{"formula": "Te2Tm", "sg": "P4/nmm", "xc": "r²SCAN+rVV10", "formation enthalpy [eV/atom]": -1.28}
{"formula": "Li2NiCuP2", "sg": "P-4m2", "xc": "DFT-r2SCAN", "formation enthalpy [eV/atom]": -0.43}